[rev-vdW-DF2] orthorhombic Sn5Si7 (space group No. 25), neutral Si vacancy defect (Vac_Si) (site 4 of 7), 24-atom simulation cell, Sn-rich chemical potentials (remark: doubtful: it includes the strain energy of another functional's geometry): energy of formation = 2.02 eV
[DFT (PBEsol)] tetragonal MgSc3Pd12 (space group No. 123), neutral Pd vacancy defect (Vac_Pd) (site 5 of 5), vs. pure elements, 32 atoms/cell: energy of formation = 1.61 eV
[hybrid DFT (HSE06)] KLiPdCl6 (space group P312), neutral Ar interstitial, 27-atom cell, from the pure elements (remark: doubtful: it includes the strain energy of another functional's geometry): energy of formation = 0.54 eV
[DFT (r2SCAN)] InSiTe3, neutral Te vacancy defect (Vac_Te) in a sheet, vs. pure elements, 30 atoms/cell: energy of formation = 1.57 eV